First-principles data

compound; system; theory; remark; dissociation energy at 0 K [eV]
F loss from LaF3⁺ to give LaF2⁺ in the gas phase; -; ωB97M-V//ωB97X-D3(BJ); not checked against measurements; 0.62
gas-phase dissociation SiMe2Ph⁺ → SiMe2⁺ + Ph; -; ωB97M-V//ωB97X-D3(BJ); not checked against measurements; 5.06
gas-phase dissociation GeH2(OMe)⁺ → GeH2⁺ (as loosely held pieces) + OCH3; -; ωB97M-V//ωB97X-D3(BJ); not checked against measurements; 4.00
gas-phase dissociation SnCl2(thf)⁻ (in loosely held pieces) → SnCl(thf) + Cl⁻; thf: tetrahydrofuran; ωB97M-V//ωB97X-D3(BJ); not checked against measurements; 1.61
gas-phase dissociation SiH2(NEt2)⁺ → SiH(NEt2) + H⁺; -; ωB97M-V//ωB97X-D3(BJ); not checked against measurements; 9.44
bond cleavage in isolated AlH2(PH3)⁻ giving AlH2⁻ + PH3; -; ωB97M-V//ωB97X-D3(BJ); not checked against measurements; 0.28
the gas-phase dissociation Al(OMe)2⁺ → Al(OMe) + OCH3⁺ (rearranged); -; ωB97M-V//ωB97X-D3(BJ); not checked against measurements; 2.94
dissociation of Rh(SiH3)(CO)⁺ into Rh(SiH3) and CO⁺ in the gas phase; -; ωB97M-V//ωB97X-D3(BJ); not checked against measurements; 8.54
gas-phase dissociation HfCp2(OH)⁺ → HfCp2⁺ + OH; -; ωB97M-V//ωB97X-D3(BJ); not checked against measurements; 5.33
gas-phase dissociation SnCl3(SMe)⁻ → SnCl3 + SMe⁻; -; ωB97M-V//ωB97X-D3(BJ); not checked against measurements; 3.05
gas-phase dissociation Ge(OEt)3⁺ → Ge(OEt)2⁺ (rearranged) + OEt; -; ωB97M-V//ωB97X-D3(BJ); "not checked against measurements; a structure keeps a stray imaginary mode"; 3.18
the gas-phase dissociation ZnPh2⁺ → ZnPh + Ph⁺; -; ωB97M-V//ωB97X-D3(BJ); not checked against measurements; 3.06
the gas-phase dissociation SnMe3(SMe)⁻ → SnMe2(SMe) + CH3⁻; -; ωB97M-V//ωB97X-D3(BJ); "not checked against measurements; the ion is at best metastable"; 2.72
gas-phase dissociation GeMeCl⁻ → GeMe + Cl⁻; -; ωB97M-V//ωB97X-D3(BJ); not checked against measurements; 1.55
gas-phase dissociation AuMe(CNMe)⁻ → AuMe⁻ + CNMe; CNMe: methyl isocyanide; ωB97M-V//ωB97X-D3(BJ); not checked against measurements; 1.30
FeCl⁻ + Cl dissociation channel of isolated FeCl2⁻; -; ωB97M-V//ωB97X-D3(BJ); not checked against measurements; 5.18
bond cleavage in isolated W(CO)4(OH2)⁻ giving W(CO)4⁻ + H2O; -; ωB97M-V//ωB97X-D3(BJ); not checked against measurements; 0.49
gas-phase fragmentation pathway [HfI]⁺ → [I]⁺ + Hf; -; ωB97M-V//ωB97X-D3(BJ); "not checked against measurements; includes a large, rough spin-orbit shift; spin-contaminated; an atom's spin-orbit lowering may be too small"; 6.82
bond cleavage in isolated W(CO)4(NH3)⁻ giving W(CO)4⁻ + NH3; -; ωB97M-V//ωB97X-D3(BJ); not checked against measurements; 0.82
the gas-phase dissociation OsOCl3⁺ → OsCl3⁺ + O; -; ωB97M-V//ωB97X-D3(BJ); not checked against measurements; 4.41
the gas-phase dissociation FSO3H⁻ (in loosely held pieces) → HOSFO + O⁻; parent molecule: fluorosulfonic acid; ωB97M-V//ωB97X-D3(BJ); not checked against measurements; 4.88
gas-phase dissociation GeMe4⁺ → GeMe3⁺ + CH3; -; ωB97M-V//ωB97X-D3(BJ); not checked against measurements; 0.69
gas-phase dissociation AlMe2(NEtMe)⁺ → AlMe2⁺ + NEtMe; -; ωB97M-V//ωB97X-D3(BJ); not checked against measurements; 2.52
dissociation of Al(SiH3)2⁺ into Al(SiH3) and SiH3⁺ in the gas phase; -; ωB97M-V//ωB97X-D3(BJ); not checked against measurements; 3.28
the gas-phase dissociation RhF2(OH)⁺ → RhF(OH)⁺ + F; -; ωB97M-V//ωB97X-D3(BJ); "not checked against measurements; a ground state's spin is unsure"; 2.09
the gas-phase dissociation ClO3⁻ → ClO2 + O⁻; -; ωB97M-V//ωB97X-D3(BJ); not checked against measurements; 4.16
the gas-phase dissociation CClBr2I⁺ (rearranged) → CBr2I + Cl⁺; -; ωB97M-V//ωB97X-D3(BJ); "not checked against measurements; the ion is at best metastable"; 6.36
gas-phase dissociation TeH(OEt)⁻ → TeH⁻ + OEt; -; ωB97M-V//ωB97X-D3(BJ); "not checked against measurements; a structure keeps a stray imaginary mode"; 0.69
the gas-phase dissociation Ni(CO)3(NH3)⁺ → Ni(CO)2(NH3)⁺ + CO; -; ωB97M-V//ωB97X-D3(BJ); "not checked against measurements; far from the other functionals; the double hybrid and the other functionals disagree"; 0.60
bond cleavage in isolated Co(CO)(NO)(PH3)⁻ giving Co(CO)(PH3)⁻ + NO; -; ωB97M-V//ωB97X-D3(BJ); "not checked against measurements; spin-contaminated; a ground state's spin is unsure; a structure keeps a stray imaginary mode"; 2.60
gas-phase release of a singly charged hydrogen cation from SnH3⁺ to form SnH2; -; ωB97M-V//ωB97X-D3(BJ); not checked against measurements; 7.93
FeF(CO)⁻ + F dissociation channel of isolated FeF2(CO)⁻; -; ωB97M-V//ωB97X-D3(BJ); "not checked against measurements; spin-contaminated"; 5.24